Calculated properties

FeCr2Se4 (C2/m) | DFT (PBEsol) | electronic density of states near the Fermi level (within about 0.2 eV) 0.634 states/eV per atom | spin polarisation near the Fermi level 47.36 % | largest atomic spin magnetic moment 2.729 Bohr magnetons; vs measured: ordered moment = 3.4 μB (monoclinic, for Fe, neutron diffraction)
Pd8Zn2As (Immm), (001) surface, 13.2 Å film | PET-OMat-S (machine-learned potential) | E_surf 1.20 J/m²
Cd1 O3 Zn2 (I4/mmm) | DFT (PBEsol) | electronic density of states near the Fermi level (within about 0.2 eV) 0.036 states/eV per atom
Ir1 Ta7 (Pm-3) | optB86b-vdW | electronic density of states near the Fermi level (within about 0.4 eV) 0.884 states/eV per atom
AgAuS2 (C2/m) | DFT (PBEsol) | volume 19.6 Å3/atom
chalcopyrite zinc tin phosphide, Br_P center, 1 in every 16 substituted | optB88-vdW (remark: doubtful: it includes the strain energy of another functional's geometry) | substitution energy 0.64 eV
LiAlMo2O8 (P-1), Ta substituting for Mo (site 1 of 2), 1 in 8 | DFT (r2SCAN) | substitution energy -0.48 eV
Ag1 C1 N1 O1 (P2_1/m), free-standing 2D crystal, N = 2 layers | vdW-DF-C09 | hole eff. mass (directional harmonic avg.) 1.326 mₑ
Ce1 Cl1 Te1, (001) thin film, approximately 8 Å thick | LDA (VWN) | magnetic moment 0.33 μ_B/atom
(0 1 0) Co1 Si2 Zr2 surface (C2/m), 7.7 Å thick film | hybrid DFT (HSE06) (remark: doubtful: it includes the strain energy of another functional's geometry) | E_surf 2.64 J/m²
Hf1 O6 Pb2 Ti1 (P-1), Se_O center (site 6 of 6), 1 in every 24 substituted | hybrid DFT (HSE06) | cell length a 3.881 Å | lattice constant b 9.218 Å | unit-cell edge length c 9.949 Å | average of the 2 shortest interatomic distances from the doping site 2.667 Å | relative change in volume per atom 6.478 %
magnesium orthovanadate (Cmce), As_Mg center (site 1 of 2), 1 in every 6 substituted | HISS (remark: doubtful: the cell isn't fully relaxed) | calculated largest gap near EF 3.616 eV | calculated ε(lowest unoccupied) − ε(highest occupied) 3.616 eV | net spin magnetization integrated over the cell 1 Bohr magnetons | largest atomic spin magnetic moment 0.762 Bohr magnetons; vs measured: undoped Mg3V2O8 (Cmce): optical gap = 3.85 eV (fundamental absorption boundary, optical absorption)
Au9 Mg2 (C2/m) | SevenNet-0 (machine-learned potential) | formation energy from the elements -0.30 eV atom⁻¹
(1 0 0) Au1 Ba1 Ga2 Mg1 surface (Imm2), 8.9 Å thick film | DFT (PBEsol) | E_vac − EF 3.49 eV
Au5 In3 (Cmcm), neutral v_In center (9-fold site), Au-rich limit, 32-atom supercell | DFT (PBEsol) | formation energy 1.00 eV
Ca8As5S (I-4), Al substituting for As (site 2 of 2), 1 in 10 | DFT (r2SCAN) | substitution energy 2.50 eV
Mg1 Ni3 (P-4m2), neutral Mg_Ni center (16-fold site), supercell size: 24 atoms | MS-B86bl | electronic density of states near the Fermi level (within about 0.4 eV) 0.923 states/eV per atom
(1 0 0) Cu1 Ir3 Zn4 surface (I4/mmm), 10.5 Å thick film | DFT (PBEsol) | E_vac − EF 5.07 eV
Au1 C2 Si1 Ta4 (P-6m2), Cd_Au center, 1 in every 4 substituted | HISS | electronic density of states near the Fermi level (within about 0.4 eV) 0.301 states/eV per atom
Au1 Bi1 Sr2, (110) thin film, roughly 8 Å in thickness, outermost Bi sites occupied by Sb | optB88-vdW | calculated E_gap 0.00 eV
Rh1 V7 (Im-3m), Au_Rh center, 1 in every 4 substituted | HSE12 | electronic density of states near the Fermi level (within about 0.4 eV) 0.755 states/eV per atom
(1 0 0) Ba1 Se4 Ti1 Zn1 surface (P4/nbm), 16.3 Å thick film | BEEF-vdW | IP 6.07 eV
Ga5 Ni1 (I4/mcm), Co_Ni center, 1 in every 4 substituted | PET-OMat-S (machine-learned potential) | substitution energy -0.10 eV
enargite-type Cu3SbS4, Te_Cu center (site 1 of 2), 1 in every 12 substituted | DFT (r2SCAN) | cell length a 7.582 Å | lattice constant b 6.668 Å | unit-cell edge length c 6.387 Å | average of the 4 shortest interatomic distances from the doping site 2.746 Å | relative change in volume per atom 4.258 %